Calculated properties

| formula | symmetry | case | theory | result |
|---|---|---|---|---|
| orthorhombic ordered Mg0.5Cd0.5GaAlO4 | Imm2 | -1% [100] uniaxial strain | r2SCAN | maximum first-shell bond length around oxygen 2.096 angstrom; average strain perpendicular to the loading direction 0.280 % |
| monoclinic HfO2 | P21/c | -1.5% uniaxial strain along [010] | PBE | maximum first-shell bond length around oxygen 2.268 angstrom; average strain perpendicular to the loading direction 0.582 % |
| monoclinic ordered Hf0.25Ti0.75O2 | P2 | +2% [001] uniaxial strain | PBEsol | maximum first-shell bond length around oxygen 2.145 angstrom; average strain perpendicular to the loading direction -0.619 % |
| Zn2ZrTiO6 | C2/m | -2% biaxial strain in the (001) plane | PBE | maximum first-shell bond length around oxygen 2.178 angstrom; lattice strain perpendicular to the (001) planes 1.602 % |
| monoclinic ordered W0.5Mo0.5O3 | Pm | (001) biaxial strain, ε = +1.5% | rVV10 | maximum first-shell bond length around oxygen 1.992 angstrom; lattice strain perpendicular to the (001) planes -2.135 % |
| monoclinic tantalum niobium oxide TaNbO5 | P2/m | (001) biaxial strain, ε = -1.2% | r2SCAN | maximum first-shell bond length around oxygen 1.919 angstrom; lattice strain perpendicular to the (001) planes 0.942 % |
| ZrTi3O8 | C222 | - | PBE | maximum first-shell bond length around oxygen 2.126 angstrom |
| monoclinic InNbO2Te2 | P21 | -1% [001] uniaxial strain | PBEsol | maximum first-shell bond length around oxygen 1.970 angstrom; average strain perpendicular to the loading direction 0.208 % |
| SnSi2O6 | C222 | +1% uniaxial strain along [010] | PBEsol | maximum first-shell bond length around oxygen 1.623 angstrom; average strain perpendicular to the loading direction -0.325 % |
| perovskite lanthanum scandate | - | +4.5% [100] uniaxial strain | PBEsol | maximum first-shell bond length around oxygen 2.510 angstrom; average strain perpendicular to the loading direction -1.275 % |
| SnZnO2 | Pm | at 0.5 GPa | rev-vdW-DF2 | maximum first-shell bond length around oxygen 2.137 angstrom; dilatation ΔV/V -2.968 % |
| monoclinic niobium tungsten titanium oxide NbWTi2O8 | Pm | (100) biaxial strain, ε = +3.6% | PBEsol | maximum first-shell bond length around oxygen 2.085 angstrom; lattice strain perpendicular to the (100) planes -4.642 % |
| monoclinic titanium niobium oxide Ti3NbO8 | P2/m | (100) biaxial strain, ε = +3% | PBE | maximum first-shell bond length around oxygen 2.125 angstrom; lattice strain perpendicular to the (100) planes -3.489 % |
| orthorhombic iridium molybdenum oxide IrMoO5 | Amm2 | (001) biaxial strain, ε = +3.6% | r2SCAN | maximum first-shell bond length around oxygen 2.068 angstrom; lattice strain perpendicular to the (001) planes -1.385 % |
| M'-type gadolinium tantalate | - | (100) biaxial strain, ε = +3% | PBEsol | maximum first-shell bond length around oxygen 2.004 angstrom; lattice strain perpendicular to the (100) planes -2.210 % |
| monoclinic hafnium vanadium oxide HfVO4 | P21/c | -1.6% [010] uniaxial strain | PBEsol | maximum first-shell bond length around oxygen 2.097 angstrom; average strain perpendicular to the loading direction 0.639 % |